Simulation summary

| Crystal | Symmetry | Case | Theory | Remark | Surface energy σ [J/m^2] |
|---|---|---|---|---|---|
| (110) AuCuSi surface | F-43m | 4.0 Å thin film | DFT-LDA | doubtful: it includes the strain energy of another functional's geometry | 1.1 |
| (11-20) Mo₂Ru₃Ni surface | P-6m2 | 8.2 Å thin film | optPBE-vdW | doubtful: it includes the strain energy of another functional's geometry | 2.6 |
| (001) LaAl₃O₆ surface | C2/c | 8.2 Å thin film | PBEsol+D3(BJ) | doubtful: it includes the strain energy of another functional's geometry | 2.1 |
| (100) Fe₂Ir surface | C2/m | 16.7 Å thin film | r2SCAN meta-GGA | - | 2.8 |
| (101) Ti₃Sb surface | I4/mcm | 7.0 Å thin film | HISS | doubtful: it includes the strain energy of another functional's geometry | 1.7 |
| (110) Ti₂MoAl surface | P4/mmm | 6.8 Å thin film | DFT (PBEsol) | - | 2.3 |
| (010) Ru₃Ga₂Al surface | Cmmm | 6.3 Å thin film | r2SCAN+SOC | - | 1.9 |
| (100) ZrIn₃ surface | I4/mmm | 10.6 Å thin film | CHGNet 0.3.0 (machine-learned potential) | - | 0.5 |
| (11-20) CaLa₂ZrO₆ surface | R-3 | 6.0 Å thin film | MACE-MPA-0 (machine-learned potential) | - | 0.7 |
| (100) SrIr₂In₂ surface | I4/mmm | 6.7 Å thin film | HSE06 hybrid DFT | doubtful: it includes the strain energy of another functional's geometry | 1.1 |
| (110) TaCo₂Al surface | Fm-3m | 8.3 Å thin film | r2SCAN meta-GGA | - | 2.8 |
| Ru2Rh2Co3 | R3m | (11-20) surface, 3.9 Å film | DFT (PBEsol) | - | 2.8 |
| (11-20) Zr₂TiN surface | P6₃/mmc | 7.9 Å thin film | r2SCAN+D3(BJ)-ATM+SOC | doubtful: it includes the strain energy of another functional's geometry | 2.2 |
| (010) Cs₂SnZn₂Te₄ surface | C2/m | 6.7 Å thin film | PET-MAD-S 1.6 (machine-learned potential) | - | 0.3 |
| (110) K₂NaCrH₆ surface | Fm-3m | 5.7 Å thin film | r2SCAN meta-GGA | - | 0.5 |
| (010) Ti₂VN₃ surface | P2₁/m | 8.8 Å thin film | optB88-vdW | doubtful: it includes the strain energy of another functional's geometry | 2.8 |